Simulation summary

According to B3LYP-D4/C-PCM with no outer waters, [Au(SO4)2]³⁻ in aqueous solution (linear, singlet, ligand bound by 2 sulfuryl O; ligand, in any protonation state: sulfate) has an Au–sulfuryl O bond length of 2.040 Å.